Computed values

DFT (PBE) predicts that an isolated sheet of As$_4$Se$_4$BrClI$_2$ (uniaxial ε = +0.75% along the shortest lattice translation) (remark: doubtful: the k-points may have missed a band edge, or a crossing of bands) has an effective mass of electrons of 0.43 mₑ.
DFT-LDA predicts that Pb3SSeTe (I4mm) (remark: doubtful: the gap is so narrow that the bands may be inverted) has an effective mass of electrons of 0.71 mₑ.
r2SCAN meta-GGA gives MoCrO$_6$ (No. 38) an effective mass of electrons of 0.89 mₑ.
DFT (PBEsol) predicts that MgS (No. 186) has an effective mass of electrons of 0.25 mₑ.
mBJ predicts that perovskite KNiF$_3$ (-1.2% axial strain in the [110] direction) (remark: doubtful) has an effective mass of electrons of 3.02 mₑ.
DFT-LDA gives trigonal LiNbO$_3$ (external pressure of 1.5 GPa) (remark: doubtful) an effective mass of electrons of 1.06 mₑ.
r2SCAN+SOC predicts that YB$_3$O$_6$ (No. 72) (biaxial ε$_∥$ = +2.4%, (100) plane) has an effective mass of electrons of 1.08 mₑ.
DFT-LDA gives an isolated sheet of Ga$_2$SeS (in-plane ε$_{xx}$ = ε$_{yy}$ = +1%) an effective mass of electrons of 0.18 mₑ.